Calculated properties

compound, space group, system, theory, remark, result
a shorted capacitor of tetragonal (P4mm) PbZr0.5Ti0.5O3 (001) between Co-ended CoAl(001) electrodes, -, "17 cation planes thick, ending in PbO, ordered alloy, CsCl-type CoAl strained to fit the film, abrupt single-domain model", RPBE on r2SCAN+rVV10 geometries, the same calculation in HSE06 missed its lab check; sensitive to spin, electron injection barrier at the electrode from which the polarization points away 1.09 eV; n-type SBH (polarization into the interface) 0.33 eV; hole barrier height for polarization directed away from the interface 1.40 eV; hole barrier height for polarization directed toward the interface 2.16 eV
zincblende cadmium(II) telluride, -, "vacancy–P defect pair (V_Te–P_Te), charge +1, Cs symmetry, local vibrational mode: the highest of 4 found about its light atoms, mainly a stretch of Cd-P", r2SCAN meta-GGA, -, fractional contribution of the defect's phosphorus atom to the kinetic energy of the mode 0.87; squared amplitude of the normalized mass-weighted eigenvector on a Cd atom 2.46 Å from the defect P 0.09; angle of the mode eigenvector to a ⟨100⟩ axis at the defect's phosphorus atom 18 deg
gaseous WMe6, -, name: hexamethyltungsten, binary-encounter-Bethe (BEB) theory on G0W0 levels//ωB97X-D3(BJ), not checked against measurements, total EI cross section (10 eV) 0.304 Å²; total EI cross section (12 eV) 1.50 Å²; total EI cross section (15 eV) 4.77 Å²; total EI cross section (20 eV) 11.3 Å²; total EI cross section (30 eV) 20.0 Å²; total EI cross section (50 eV) 26.2 Å²
the second transition state in the aqueous cleavage of the Si-C bond of Si(OH)3-CH3 (a cluster model of a low-k organosilicate) by HF, -, "4 further explicit waters, etchant at 1 mol/L, associative path; at this point: Si-C breaks and 4 H transfers", B3LYP-D4/C-PCM, -, Si–C_LG distance (LG: leaving group) 2.073 Å; unsigned wavenumber of the imaginary mode 1287 1/cm
the gas-phase ligand exchange SiH2I2 + TiCl4 → SiHClI2 + TiHCl3, -, -, ωB97X-D3(BJ), -, newly formed Si–Cl bond distance in product 1 2.03 Å; BO_Mayer(Si–Cl) of the new bond in product 1 1.21; Hirshfeld charge of Si in the first product 0.25 e; new Ti–H bond length in the second product 1.65 Å; Mayer bond order of the new Ti-H bond in the second product 0.97; Hirshfeld partial charge q(Ti) in the second product 0.44 e
a-InGaZnO4 functionalized with OH at 6.9 groups/nm², -, "Ga atom (in C2H5Ga; bonded to C, and to 3 O of the surface) of the adsorbed product of the step O-H* + O-GaEt2* → (O)2GaEt* + C2H6 (earlier: GaEt3 binds at O-H and loses Et as C2H6), surface coverage 0.86 nm⁻²", HSE06 ΔSCF on r2SCAN+rVV10 geometries, "its lab check passed, but had no case like this; one small patch, and a learned potential made the glass; the surface is metastable, as it has a lower form; its calibration, in a metal, may not carry over; the product may have lower forms", "Ga 2p3/2 BE (vs. E_vac of the adsorbate-free surface, one-point calibration to experiment) 1122.19 eV"
amorphous In-Ga-Zn oxide (In:Ga:Zn = 1:3:2), -, "Ga atom (bonded to 4 O at 1.83 to 1.85 Å) (the lower in coupling of 2 such), defect-free, quenched sample 8", HSE06 on r2SCAN geometries, such values missed their lab check; a learned potential made the glass, gallium-71 quadrupolar coupling C_Q 11.7 MHz
"second transition state in the aqueous cleavage of the Si-Si bond of SiF-Si at a corner of a ten-atom cage cut from silicon and capped with H, as on a (111) face (a cluster model of silicon) by NH2O⁻", -, "3 further explicit waters, etchant at 1 mol/L, associative path; at this point: Si-O forms and Si-Si breaks", B3LYP-D4/C-PCM, -, silicon–silicon separation along the bond to the leaving group 4.700 Å; unsigned wavenumber of the imaginary mode 49 1/cm; internuclear distance of the nascent Si–O bond 3.063 Å; angle θ between the incipient bond and the bond to the leaving group (LG) 45 deg
amorphous In-Ga mixed oxide with a molar In-to-Ga ratio of 1:2, -, "O atom (bonded to 2 In and 2 Ga at 1.89 to 2.34 Å), melt-quench model no. 8, without defects", r2SCAN meta-GGA, such values missed their lab check; a learned potential made the glass, ¹⁷O quadrupolar coupling constant C_Q -2.99 MHz; EFG tensor asymmetry 0.88
4H-SiC, P63mc, "B on Si's site next to interstitial F, 4H polytype, charge -1, spin 1/2, on the quasi-cubic site of Si, about C1 symmetry, nucleus: F with 1 B at 1.39 Å, part of the defect, 1.9 Å from the atom with the most spin", r2SCAN on HSE06 geometries, this charge is never the stable one, ∫(ρ↑ − ρ↓) dV over the atom's Voronoi cell 0.077 electrons
α-cristobalite SiO2(101) surface with 4.9 OCH3 groups per nm², -, "N atom (in C6H6N; bonded to H and C, and to C of the surface; accepting an H bond from O, donating an H bond to O) of reacted aniline (split into C7H9N (with CH3 from the slab, with no bond to the surface) and H (on O)), surface coverage 0.61 nm⁻²", r2SCAN ΔSCF on r2SCAN+rVV10 geometries, not checked against measurements; other products may be lower, N 1s core-level shift with respect to N bound to 2 H and C in gaseous aniline -1.31 eV; initial-state part of the N 1s shift (relative to N bonded to 2 H and C in gaseous aniline) -0.08 eV; final-state (screening) part of the N 1s shift (relative to N bonded to 2 H and C in gaseous aniline) -1.23 eV
the gas-phase dissociative electron attachment e⁻ + SiF3(OAc) → SiF2(OAc) + F⁻, -, -, CCSD(T)//ωB97X-D3(BJ), not checked against measurements, thermodynamic energy threshold E_thr at 0 K 3.72 eV
rhombohedral LaAlO3, R-3c, "interstitial H next to interstitial H, charge +2, atom: O with 1 H at 0.98 Å, 2 Al at 1.96 to 2.03 Å and 4 La at 2.59 to 3.03 Å, 1.0 Å from the defect", r2SCAN meta-GGA, -, ground-state q_Bader(O) -1.49 e; Bader charge difference Δq of O (defective minus pristine crystal) 0.06 e
V_GaH_3 complex near the Al2O3/GaN(0001) interface, -, "Al2O3/GaN interface 1, gallium-polar (0001) orientation of the GaN, 3.4 Å into the GaN", r2SCAN meta-GGA, one site in one model; shallow levels aren't counted; includes a wider rearrangement of the stack, stable charge state for EF from EV to EC in GaN 0.00 e
surface obtained by adding 4.0 Cl atoms per nm² to bare Ru(0001), -, "recoil ejection of RuCl from the surface, kick along the outward normal to the group fragment of 1 Ru and 1 Cl as a whole with ligands that it shared with its neighbours, which has 9 Ru-Ru and 2 Cl-Ru bonds to the surface and whose Ru lies 1.95 Å below the highest atom, 0.76 nm² cell at 0 K", r2SCAN molecular dynamics, this method missed its lab check on differences between elements' cohesive energies; the threshold for a recoil of one of its atoms alone could be quite different, recoil ejection threshold 9.18 eV; threshold recoil energy / frozen-atom removal energy 1.05
α-quartz GeO2, P3121, "Si on Ge's site next to Y on Ge's site, charge -1, atom: O with 1 Si at 1.58 Å and 1 Y at 2.10 Å, 1.6 Å from the defect", HSE06 ΔSCF on r2SCAN geometries, such values missed their lab check, O 1s core-level binding energy shift from the defect-free crystal -2.24 eV